Calculated properties

crystal	system	theory	remark	theoretical band gap (counting any defect levels) [eV]
Hf₀.₅Zr₀.₅O₂, tetragonal, S.G. P42/nmc, cation sites 6.25% Al and 6.25% Ta	on a (001) polar-phase template at 0% epitaxial strain, in its own energetically favored orientation, one Hf₁₄Zr₁₄Al₂Ta₂O₆₄ quasirandom configuration	HSE06 on r2SCAN+rVV10 geometries	not checked against measurements; the tetragonal cell is distorted, and is tetragonal only on average	5.5